DFT results

Calculations on an O atom (bonded to 2 Ga and 1 Zn; 3.69 Å from the defect) at interstitial H (charge -1; as a hydroxyl; nearest metals Ga at 2.6 Å, Zn at 2.6 Å, Zn at 2.7 Å, In at 3.0 Å and Ga at 3.2 Å) in InGaZnO4 in the amorphous state with DFT (r2SCAN) (remark: such values missed their lab check; a learned potential made the glass; it may ionize in a larger cell; metals trap two of the electrons, and in HSE06 such forms are almost never as stable as charge +1; includes a lasting rearrangement of the glass) yield a ¹⁷O QCC (C_Q) of 4.94 MHz and an EFG asymmetry parameter η of 0.63.

Calculations on the reaction CH2C* → CH2* + C* on N-terminated ε-TaN(10-11) with r²SCAN+rVV10//rev-vdW-DF2 (remark: the same calculation in rev-vdW-DF2 missed its lab check) yield a transition-state energy relative to the adsorbed reactant of 2.09 eV.

With r²SCAN+rVV10, we obtain for AlMe3 adsorbed on hydroxylated wurtzite ZnO(0001), with 5.6 bridging OH per nm² (0.92 intact molecules per nm²) (remark: not checked against measurements; partly dissociated, with a bond stretched by over 18%; the slab has an unscreened polarization field; at best metastable, as a reacted form is lower in r2SCAN+rVV10; a bond of the surface opens) an E_ads (vs. ½ Al2Me6) of -1.75 eV.

With rev-vdW-DF2, we obtain for Cu(CF3C(O)CC(CF3)O)(hfac) adsorbed on Cu(111) (hfac: hexafluoroacetylacetonate) a d_max(C-F) within the adsorbate of 1.36 angstrom and a length of the Cu–C bond in the adsorbed state of 2.06 angstrom.

Calculations on gaseous c-C3F6O (name: hexafluoropropylene oxide) with CCSD(T)//ωB97X-D3(BJ) yield a VIE of 12.96 eV.

Calculations on the etch step *HfCl3 + HCl(g) → *HfCl3-Cl + H (on 1 O) (HCl splitting its H-Cl bond) on chlorinated monoclinic HfO2(-111), with 2.3 terminal Cl and 6.9 bridging Cl per nm² (1.31 nm² cell) with HSE06-D3(BJ)//r²SCAN+rVV10 (remark: not checked against measurements; includes the strain of a crowded layer) yield a ΔE‡ relative to the adsorbed state of 1.48 eV, an ETS − E_separated reactants of 1.15 eV, an activation barrier in the reverse direction of 0.30 eV and a maximum energy climb along the reaction path, from any state to a later one of 1.48 eV.

Calculations on the reaction SiH* → H* + Si* on Mo/Si-terminated tetragonal MoSi2(110) with harmonic transition-state theory on RPBE//rev-vdW-DF2 yield a lg(k_fwd/s⁻¹) at 200 °C of 10.6, a lg(k_fwd/s⁻¹) at 300 °C of 11.1, a lg(k_fwd/s⁻¹) at 400 °C of 11.3 and a log₁₀(k_−1/s⁻¹), reverse step, per site with θ = 1 for each reacting adsorbate, T = 300 °C of 11.1.

With PBE0-D3(BJ)//ωB97X-D3(BJ), we obtain for the electron-attachment-induced cleavage of vapor-phase WF2Cl2 into neutral WF2Cl and the atomic chlorine anion (remark: not checked against measurements) a minimum energy thermochemically required for the reaction at 0 K of 0.20 eV.

With DFT (r2SCAN), we obtain for a Ge dangling bond (backed by three Ge) near the interface of GeO2 on Ge(001) (1.5 Å into the Ge from interface 2) (remark: one site in one model; shallow levels aren't counted) a charge state stable for all Fermi levels in the Ge band gap of -1 e.

Calculations on Zr_Si in α-Si3N4 (Wyckoff 6c, CN = 4 (N), d_avg = 1.74 Å, μi = μi(elemental phase)) with rev-vdW-DF2 with HSE06 band edges (remark: not converged with the cell's size; not checked against measurements) yield a ΔHf (EF = E_VBM + Eg/2) of 0.81 eV and a most stable charge state with the Fermi level at midgap of 0.00 e.

Calculations on the gas-phase reaction SbH2(iBu) → SbH3 + Me2C=CH2 with ωB97M(2)//PBE0-D3(BJ) (remark: not checked against measurements) yield a ΔH_298K for the reaction of 84.0 kJ mol⁻¹.

With DFT-LDA, we obtain for tetragonal (P42/nmc) ZrO2 with Ba on 3.12% of the cation sites and Ta on 6.25% of the cation sites (stress-free, one quasi-random Zr29Ta2BaO64 cell) (remark: the same calculation in r2SCAN+rVV10 missed its lab check) an average low-frequency dielectric constant at constant strain of 44.1, a smallest principal static relative permittivity, strain-clamped of 23.2, an intermediate principal static dielectric constant at constant strain of 50.7 and a largest principal static dielectric constant at fixed strain of 58.5.